Computed values

[HSE06+rVV10 on r²SCAN+rVV10 geometries] isolated Ca atom on substrate-free 1H-MoSe2 single layer with a through-thickness Se divacancy, one Se atom missing from each face at the same lateral site, initial adsorption site, periodic layer of 79 atoms per supercell: highest filled level relative to the vacuum (on the atom's side) = -4.76 eV, lowest empty level relative to the vacuum (on the atom's side) = -3.56 eV
[ωB97M-V//ωB97X-D3(BJ)] gas-phase dissociation W(CO)5(NCMe)⁻ (in loosely held pieces) → W(CO)4(NCMe)⁻ + CO, NCMe: acetonitrile (remark: not checked against measurements; the ion may have a lower form): dissociation energy at 0 K = 1.22 eV
[RPBE at r²SCAN's lattice] wurtzite AlN (P63mc), Be on Al's site next to interstitial H, charge 0, C3v symmetry, local vibrational mode: the only one, mainly a stretch of N-H: harmonic wavenumber = 3458 cm-1
[DD-PBE0 on HSE06 geometries] 3C-SiC (F-43m, No. 216), Mg on the Si site, 3C structure, net charge 0, electron spin 1, approximate point group C3v: net spin on all the C atoms = 1.83 electrons, net spin on all the Mg atoms = 0.10 electrons, net spin on all the Si atoms = 0.07 electrons